LaSn2 (No. 65) (r2SCAN cell and atomic positions, with b > c > a) was studied in HSE06 hybrid DFT, where its ballistic conductance per unit area across the (111) plane equals 0.396 ×10¹⁵ S/m².

Within r2SCAN meta-GGA, LuAlSi (No. 63) (r2SCAN cell and atomic positions, with b > c > a) is found to have a ballistic conductance per unit area across the (111) plane of 0.456 ×10¹⁵ S/m².